Computed values

Within r²SCAN+rVV10 on rescaled rev-vdW-DF2 geometries, diffusion of subsurface P toward the Si-terminated C54-TiSi<sub>2</sub>(111) surface (axes a < b < c, 1.5 P atoms/nm², from the most stable site at most 2.15 Å below the surface to the most stable surface site) (remark: not checked against measurements; the clean surface is partly reconstructed; a host atom moved far off its site; metastable, as a structure with a displaced host atom lies over 1 eV lower; the saddle leads to a state with a displaced host atom) is found to have an overall activation barrier E<sub>a</sub> (not ZPE-corrected) of 0.68 eV.

The ligand transfer F* + SiCl4 → Cl* + SiFCl3, which hands Cl to a top Al atom (originally bonded to 2 O and 2 F; already with 1 Cl in place of as many F) on fluorinated α-Al<sub>2</sub>O<sub>3</sub> (0001) surface with an F coverage of 10.2 nm⁻² (lateral cell area of 1.37 nm²) was studied in rev-vdW-DF2//r²SCAN+rVV10 (remark: r2SCAN+rVV10 missed its lab check on barriers; a lower path may exist; other bonds change too; the product has a lower form; the starting surface has a lower form), where its maximum energy climb along the path through desorption, from any state to a later one equals 2.40 eV.

outward diffusion of O at the Mo/Si-terminated tetragonal MoSi<sub>2</sub>(110) surface (θ_O = 5.6 nm⁻² (3 atoms/cell), least-bound atom, IS: lowest minimum at depth 2.15–4.3 Å, FS: lowest subsurface minimum at depth ≤ 2.15 Å, rest of the adlayer still adsorbed) was studied in RPBE on rescaled rev-vdW-DF2 geometries (remark: not checked against measurements), where its overall activation barrier E<sub>a</sub> (not ZPE-corrected) equals 0.79 eV.

Within rev-vdW-DF2//r²SCAN+rVV10, the ligand transfer F* + Ga(CH3)3 → CH3* + GaF(CH3)2, which hands CH3 to a top In atom (originally bonded to 6 F) on InF3(01-12) (1.17 nm² cell) (remark: r2SCAN+rVV10 missed its lab check on barriers; a higher saddle may lie on the way; a ligand has nearly transferred in the adsorbed state; a more strongly bound state lies off this path; the barrier may be largely the molecule's release from another site; the saddle may be that of another motion) is found to have a maximum energy climb along the path through desorption, from any state to a later one of 1.26 eV.

Within HSE06-D3(BJ)//r²SCAN+rVV10, the reaction GeH3* + H* → GeH2* + H2(g) (elimination from an adsorbed fragment; the group's H leaves with the other site's H) at the two atoms of one dimer (Ge-GeH3 and Ge-H) on otherwise H-terminated Si(001)-(2×1) (2.36 nm² slab cell) (remark: not checked against measurements; the path ends above the lowest product, and the step's own rise may be far lower; the path's product lies well above the lowest) is found to have an overall barrier height, largest energy difference between any state and a later, higher one, counting desorption of 2.24 eV.

Within r²SCAN+rVV10 on rescaled rev-vdW-DF2 geometries, near-surface diffusion of atomic S into the Cu(100) slab (1.7 sulfur atoms per square nanometre, from its most stable site on the surface to its most stable site 2.15 to 4.3 Å down) (remark: not checked against measurements; the saddle leads to a state with a displaced host atom) is found to have an overall activation barrier E<sub>a</sub> (not ZPE-corrected) of 4.80 eV.

Within rev-vdW-DF2, near-surface diffusion of atomic H into the Ru(10-10) slab (14.4 hydrogen adatoms per square nanometer (10 per cell), all left on the surface but the most weakly bound, which moves from its best surface site to its best buried site no deeper than 2.15 Å) (remark: not checked against measurements; the saddle leads to a state with another adatom moved) is found to have an overall activation barrier E<sub>a</sub> (not ZPE-corrected) of 1.19 eV, a ZPE(TS) − ZPE(IS) of 0.05 eV and a pre-exponential factor at 300 °C of 8.2e+12 s⁻¹.

Within RPBE//r²SCAN+rVV10, the etch step *RuCl + *Cl → RuCl2(g) (the Ru is an adatom, and takes Cl from the terrace) on RuAl(110), terrace coverage 1.0 Cl/nm² (lateral cell area of 1.00 nm²) (remark: not checked against measurements; a higher saddle may lie on the way; a lower path may exist; its electronic state is in doubt; r2SCAN+rVV10's magnetism here may be an artefact; the open-shell product is less sure) is found to have a maximum energy climb along the path through desorption, from any state to a later one of 3.68 eV.

Within rev-vdW-DF2, inward migration of F at the Si-terminated t-WSi<sub>2</sub>(112) surface (4.8 F/nm² adlayer (4/cell), weakest-bound atom, subsurface ≤ 2.15 Å deep → 2.15–4.3 Å deep, most stable site of each range, rest on the surface) (remark: not checked against measurements; a host atom moved far off its site) is found to have an overall activation barrier E<sub>a</sub> (not ZPE-corrected) of 2.93 eV, a ZPE(TS) − ZPE(IS) of -0.01 eV and a pre-exponential factor at 300 °C of 5.8e+12 s⁻¹.

outward diffusion of F at the Si-terminated NiSi2(111) surface (the most weakly bound atom of an adsorbed layer of 5.9 F atoms/nm² (3 per cell), with the others left on the surface, from its most stable site 2.58 to 5.16 Å deep to that up to 2.58 Å deep) was studied in rev-vdW-DF2 (remark: not checked against measurements; a whole plane shifted sideways, so it may depend on the slab's size), where its overall activation barrier E<sub>a</sub> (not ZPE-corrected) equals 0.77 eV, its ZPE(TS) − ZPE(IS) equals 0.01 eV and its pre-exponential factor at 300 °C equals 1.8e+12 s⁻¹.

C diffusion toward the bulk at the (111) face of Ni in its ferromagnetic state (2.1 C nm⁻², initial state: lowest-energy site ≤ 2.15 Å deep, final state: lowest-energy site 2.15–4.3 Å deep) was studied in r²SCAN+rVV10 on rescaled rev-vdW-DF2 geometries (remark: the same calculation in rev-vdW-DF2 missed its lab check), where its overall activation barrier E<sub>a</sub> (not ZPE-corrected) equals 2.26 eV.

Within HSE06-D3(BJ)//r²SCAN+rVV10, the reaction O-H* + MoO2Cl2 → O-MoO2Cl* + HCl (first ligand exchange) on hydroxylated TiO<sub>2</sub> (anatase) (001), 4.7 terminal OH/nm^2 (1.28 nm² slab cell) (remark: r2SCAN+rVV10 missed its lab check on barriers; a more strongly bound state lies off this path; the path ends above the lowest product, and the step's own rise may be far lower) is found to have an overall barrier height, largest energy difference between any state and a later, higher one, counting desorption of 0.74 eV.

Within RPBE on rescaled rev-vdW-DF2 geometries, inward diffusion of N at the Pt(111) surface (the most weakly bound atom of an adsorbed layer of 10.6 N atoms/nm² (5 per cell), with the others left on the surface, from its most stable site up to 2.15 Å deep to that 2.15 to 4.3 Å deep) (remark: not checked against measurements) is found to have an overall activation barrier E<sub>a</sub> (not ZPE-corrected) of 1.11 eV.

Within ωB97M-V//r²SCAN+rVV10, the reaction OH* + H2O2 → OOH* + H2O (surface group's replacement) on hydroxylated wurtzite ZnO(0001) surface with a bridging OH density of 5.6 nm⁻² (1.08 nm² slab cell) (remark: not checked against measurements; no saddle was found; the barrier from the intact adsorbed state is unknown; the polar slab has an unscreened field; the product isn't quite the equation's) is found to have an overall barrier height, largest energy difference between any state and a later, higher one, counting desorption of 0.93 eV.

The reaction OH* + HCOOH → O2CH* + H2O (surface group's replacement) on (010)-oriented β-Ga<sub>2</sub>O<sub>3</sub> with a hydroxylated surface, 5.8 terminal and 5.8 bridge-bonded OH per nm² (1.37 nm² slab cell) was studied in rev-vdW-DF2//r²SCAN+rVV10 (remark: not checked against measurements; no saddle was found; the barrier from the intact adsorbed state is unknown), where its overall barrier height, largest energy difference between any state and a later, higher one, counting desorption equals 0.69 eV.

Within rev-vdW-DF2, H diffusion into the Si/Ti-terminated Ti<sub>5</sub>Si<sub>3</sub>(0001) surface (2.1 H nm⁻², initial state: lowest-energy site ≤ 2.15 Å deep, final state: lowest-energy site 2.15–4.3 Å deep) (remark: not checked against measurements) is found to have an overall activation barrier E<sub>a</sub> (not ZPE-corrected) of 0.37 eV, a ZPE(TS) − ZPE(IS) of 0.05 eV and a pre-exponential factor at 300 °C of 6.9e+12 s⁻¹.

Within HSE06-D3(BJ)//r²SCAN+rVV10, the reaction O-H* + O-SiMe2(NMe2)* → (O)2SiMe2* + HNMe2 (later ligand exchange; following O-H* + SiMe2(NMe2)2 → O-SiMe2(NMe2)* + HNMe2; the grafted Si is bonded to one O of the surface) on amorphous InGaZnO4 with 6.9 OH per nm² (1.16 nm² cell) (remark: r2SCAN+rVV10 missed its lab check on barriers; a higher saddle may lie on the way; may be largely strain; one patch of a glass that a learned potential made; other bonds change too; the path ends above the lowest product, and the step's own rise may be far lower; the saddle covers only part of the step) is found to have an overall barrier height, largest energy difference between any state and a later, higher one, counting desorption of 1.25 eV.

Within RPBE//r²SCAN+rVV10, the reaction O-H* + O-HfBr3* → (O)2HfBr2* + HBr (later ligand exchange; following O-H* + HfBr4 → O-HfBr3* + HBr; the grafted Hf is bonded to two O and one OH of the surface) on monoclinic HfO<sub>2</sub>(-111) ALD starting surface with 2.3 terminal hydroxyls and 2.3 bridging hydroxyls (OH) per nm² (1.31 nm² slab cell) (remark: r2SCAN+rVV10 missed its lab check on barriers; a lower path may exist; other bonds change too; the path ends above the lowest product, and the step's own rise may be far lower; the saddle may be that of another motion) is found to have an overall barrier height, largest energy difference between any state and a later, higher one, counting desorption of 1.50 eV.

Within r²SCAN+rVV10, the etch step (*Ge)GeF3 + Br(g) → *Ge• + GeBrF3(g) (Br• breaking the last Ge-Ge back bond; once the site has reacted with 2 F2) on dimer-reconstructed Ge(100)-(2×1) surface with each dimer atom capped by one F (lateral cell area of 1.28 nm²) (remark: this method missed its lab check on barriers; a barrierless path may exist; any barrier to the etchant's arrival is left out; other bonds change too; semilocal DFT tends to lower or remove radicals' barriers; the saddle covers only a later part of the step) is found to have a maximum energy climb along the path through desorption, from any state to a later one of 0.75 eV.

The reaction O-H* + Nb(NtBu)(NEt2)3 → O-Nb(NtBu)(NEt2)2* + HNEt2 (first ligand exchange) on (101)-oriented alpha-cristobalite SiO<sub>2</sub> with a silanol number of 4.9 OH/nm2 (all single silanols) (periodic cell with a 1.63 nm² cross section) was studied in HSE06-D3(BJ)//r²SCAN+rVV10 with a ωB97M-V cluster correction (remark: r2SCAN+rVV10 missed its lab check on barriers; no saddle was found; the barrier from the intact adsorbed state is unknown), where its largest energy rise from any state to any later state along the reaction coordinate, including product desorption equals 0.41 eV.

Within ωB97M-V//r²SCAN+rVV10, the etch step *OH + *OH → *O + H2O(g) (H2O forming from OH and a neighbouring OH; once the site has reacted with 2 HF) on pristine TiO<sub>2</sub>-terminated (001) facet of SrTiO<sub>3</sub> in its tetragonal phase (lateral cell area of 1.21 nm²) (remark: not checked against measurements; a higher saddle may lie on the way; the initial surface may have a lower form) is found to have a maximum energy climb along the path through desorption, from any state to a later one of 1.38 eV.

Within RPBE//r²SCAN+rVV10, the ligand transfer F* + AlCl(CH3)2 → CH3* + AlFCl(CH3), which hands CH3 to a top Al atom (originally bonded to 6 F; already with 1 CH3 in place of as many F) on 6-coordinate surface site on α-AlF<sub>3</sub>(01-12) (lateral cell area of 1.92 nm²) (remark: r2SCAN+rVV10 missed its lab check on barriers; a lower path may exist; the product has a lower form) is found to have a maximum energy climb along the path through desorption, from any state to a later one of 2.74 eV.

Within RPBE//r²SCAN+rVV10, the etch step *InF2 + *O + HF(g) + H2O(g) → *InF2-F + *O-H + H2O(g) (HF splitting its H-F bond over InF2 and O, with H2O as the proton's relay) on fluorinated bixbyite In<sub>2</sub>O<sub>3</sub>(111) surface with 3.4 bridging F/nm² (periodic slab with a lateral area of 1.78 nm²) (remark: not checked against measurements; no saddle was found; the barrier from the intact adsorbed state is unknown) is found to have an overall activation barrier including desorption (largest uphill energy difference from any state to a later one) of 0.35 eV.

Within HSE06-D3(BJ)//r²SCAN+rVV10, the ligand transfer F* + ZrCl4 → Cl* + ZrFCl3, which hands Cl to a top Li atom (originally bonded to 5 F) on LiF(100) (1.18 nm² cell) (remark: r2SCAN+rVV10 missed its lab check on barriers; a more strongly bound state lies off this path; no saddle was found) is found to have a maximum energy climb along the path through desorption, from any state to a later one of 1.27 eV.

B diffusion away from the bulk at the Si-terminated PtSi(011) surface (lattice parameters b < a < c, 1.3 B atoms per nm², most stable site 2.37–4.73 Å deep → most stable site 0–2.37 Å deep) was studied in RPBE on rescaled rev-vdW-DF2 geometries (remark: not checked against measurements; a host atom moved far off its site), where its overall activation barrier E<sub>a</sub> (not ZPE-corrected) equals 0.96 eV.

The ligand transfer F* + HBr → Br* + HF, which hands Br to a top Zr atom (originally bonded to 6 F) on β-ZrF4(100) (1.54 nm² cell) was studied in rev-vdW-DF2//r²SCAN+rVV10 (remark: r2SCAN+rVV10 missed its lab check on barriers; a barrierless path may exist; a more strongly bound state lies off this path), where its maximum energy climb along the path through desorption, from any state to a later one equals 0.73 eV.

Within ωB97M-V//r²SCAN+rVV10, the ligand transfer F* + SiCl4 → Cl* + SiFCl3, which hands Cl to a top Sc atom (originally bonded to 6 F) on ScF<sub>3</sub>(100) (6-fold coordinated site) (lateral cell area of 1.62 nm²) (remark: r2SCAN+rVV10 missed its lab check on barriers; a more strongly bound state lies off this path) is found to have a maximum energy climb along the path through desorption, from any state to a later one of 0.65 eV.